{"formula": "Mg₃Hg₂Se₅", "sg": "I4̄m2, no. 119", "xc": "DD-RSH-CAM with spin-orbit coupling", "theoretical energy band gap [eV]": 1.89}
{"formula": "Cu₂MoO₄", "sg": "P1̄, no. 2", "xc": "DD-r²SCANH with spin-orbit coupling", "theoretical energy band gap [eV]": 1.65}
{"formula": "LiGe₃SbTe₅", "sg": "R3m, no. 160", "xc": "HSE06", "theoretical energy band gap [eV]": 1.03}
{"formula": "chalcopyrite ZnSnP2", "sg": "I-42d", "xc": "an optimally tuned hybrid with spin-orbit coupling", "theoretical energy band gap [eV]": 1.62, "lab value": "band gap = 1.66 eV (298 K, direct)"}
{"formula": "(NO₂)AsF₆", "sg": "C2/m, no. 12", "xc": "r²SCAN+rVV10", "theoretical energy band gap [eV]": 4.16}
{"formula": "SrS₃", "sg": "Aea2, no. 41", "xc": "HSE06", "theoretical energy band gap [eV]": 2.07}
{"formula": "Mg₄ZnSe₅", "sg": "R3m, no. 160", "xc": "DD-r²SCANH with spin-orbit coupling", "theoretical energy band gap [eV]": 3.72}
{"formula": "KTP-type AgTiO(PO₄)", "xc": "r2SCAN", "theoretical energy band gap [eV]": 2.79}
{"formula": "ZrSn2F8", "sg": "P-1", "xc": "HSE06", "theoretical energy band gap [eV]": 4.85}
{"formula": "CdPo", "sg": "F4̄3m, no. 216", "xc": "HSEsol", "theoretical energy band gap [eV]": 0.11}
{"formula": "Ru₃Al₂Ge₄", "sg": "Cmcm, no. 63", "xc": "HSE06", "theoretical energy band gap [eV]": 0.00}
{"formula": "Y₇Mn₈SbTe₈O₄₈", "sg": "P1̄, no. 2", "xc": "HSE06", "theoretical energy band gap [eV]": 2.98}